{"formula": "zinc blende SZn", "sg": "F-43m", "case": "sulfur-site vacancy neighboring the hydrogen interstitial (V_{S}–H_{i}), charge +1, C2v symmetry, local vibrational mode: the highest of 3, an asymmetric Zn-H-Zn stretch", "xc": "r2SCAN", "remark": "rough, as the stretch pulls hard on its neighbours", "Δω_harm (H→D at the defect) [cm⁻¹]": -335.1, "harmonic frequency ratio r = ω(H)/ω(D) for deuterium substitution of the defect's hydrogen": 1.410}
{"formula": "wurtzite GaN", "sg": "P63mc", "case": "Al on Ga's site next to interstitial N, charge 0, C1 symmetry, local vibrational mode: the 4th highest of 6, in a phonon gap", "xc": "r2SCAN", "remark": "its lab check passed, but had no case like this", "change in harmonic vibrational wavenumber when one ¹⁴N lying 1.37 Å from the defect's nitrogen is replaced by ¹⁵N [cm⁻¹]": -5.3}
{"formula": "wurtzite OZn", "sg": "P6_3mc", "case": "substitutional aluminum on the zinc site neighboring substitutional magnesium on the zinc site (AlZn–MgZn), charge +1, Cs symmetry, local vibrational mode: the 9th highest of 9, in a phonon gap", "xc": "r2SCAN", "remark": "its lab check passed, but had no case like this", "²⁴Mg → ²⁶Mg isotope shift of the harmonic frequency (defect Mg atom substituted) [cm⁻¹]": -1.1, "harmonic isotopic shift on replacing ¹⁶O with ¹⁸O at a site 1.79 Å from the defect's Al [cm⁻¹]": -2.8}
{"formula": "HfO4Zr", "sg": "Pc", "case": "substitutional lanthanum on the zirconium site neighboring the hydrogen interstitial (La_{Zr}–H_{i}), polar orthorhombic phase, Hf and Zr in alternate (001) planes, charge 0, C1 symmetry, local vibrational mode: the highest of 2, mainly a stretch of O-H", "xc": "r2SCAN", "Δω_harm (H→D at the defect) [cm⁻¹]": -979.8, "harmonic frequency ratio r = ω(H)/ω(D) for deuterium substitution of the defect's hydrogen": 1.376, "harmonic isotopic shift on replacing ¹⁶O with ¹⁸O at a site 0.97 Å from the defect's H [cm⁻¹]": -11.0}